First-principles data

Crystal & Space group & Case & Method & Remark & Result \\
\hline
cubic boron arsenide & F$\bar{4}$3m & Cu incorporated on the B sublattice, total magnetic moment 2 μB for q = 0 and 1 μB for q = -1 & HSE & the spin is unsure; the carrier changes its orbital on the way; such barriers missed their lab check, and real ones can be far lower & Marcus capture barrier (hole capture at charge -1) 0.25 eV \\
zinc-blende SiGe & F-43m & P on Si's site next to a vacancy of Si, an ordered alloy, net spin 1 μB at charge 0 and 2 μB at charge -1 & HISS & the spin is unsure; the same atoms are lower as another defect; such barriers missed their lab check, and real ones can be far lower & Marcus capture barrier (hole capture at charge -1) 0.41 eV \\
anatase titanium dioxide & - & Fe incorporated on the Ti sublattice, total magnetic moment 4 μB for q = +2 and 3 μB for q = +1 & DD-r2SCAN & the same atoms are lower as another defect; the spin is unsure; the carrier changes its orbital on the way; the host also self-traps holes; such barriers missed their lab check, and real ones can be far lower & Marcus capture barrier (hole capture at charge +1) 0.01 eV \\
monoclinic ZrO2 & P21/c & Ni on Zr's site, net spin 2 μB at charge 0 and 1 μB at charge -1 & DD-r2SCAN & the same atoms are lower as another defect; other motions may carry the capture; from an extrapolated curve; such barriers missed their lab check, and real ones can be far lower & Marcus capture barrier (electron capture at charge 0) 1.78 eV \\
4H-silicon carbide & P6$_{3}$mc & As incorporated on the Si sublattice neighboring Cl incorporated on the C sublattice, C(h) and Si(h) sites, M = 0 μB (q = 0) and 1 μB (q = -1) & DD-r2SCAN & a lower electronic state was found; depends on the cell's size; the carrier changes its orbital on the way; such barriers missed their lab check, and real ones can be far lower & Marcus capture barrier (electron capture at charge 0) 0.04 eV \\
diamond cubic silicon & Fd$\bar{3}$m & Sb substitutional neighboring a Te substitutional, total magnetic moment 0 μB for q = +3 and 1 μB for q = +2 & DD-r2SCAN & the pair isn't bound at some charges; such barriers missed their lab check, and real ones can be far lower & Marcus capture barrier (electron capture at charge +3) 1.16 eV; classical capture barrier from the configuration-coordinate curves (hole capture at charge +2) 0.05 eV; Marcus capture barrier (hole capture at charge +2) 0.05 eV \\
alpha-quartz SiO2 & P3221 & F on O's site next to Hf on Si's site, net spin 0 μB at charge +1 and 1 μB at charge 0, in a metastable form at charge +1 & HSE & it has rearranged away from the named sites; one charge is never the lowest (negative U); the carrier changes its orbital on the way; one vibration describes it poorly; from an extrapolated curve; such barriers missed their lab check, and real ones can be far lower & Marcus capture barrier (electron capture at charge +1) 0.13 eV; Marcus capture barrier (hole capture at charge 0) 0.25 eV \\
α-Al2O3 & R-3c & C on Al's site next to a vacancy of O, net spin 0 μB at charge +3 and 1 μB at charge +2, in a metastable form at charge +3 & HSE & one charge is never the lowest (negative U); the carrier changes its orbital on the way; such barriers missed their lab check, and real ones can be far lower & Marcus capture barrier (electron capture at charge +3) 0.68 eV; classical capture barrier from the configuration-coordinate curves (hole capture at charge +2) 0.15 eV; Marcus capture barrier (hole capture at charge +2) 0.12 eV \\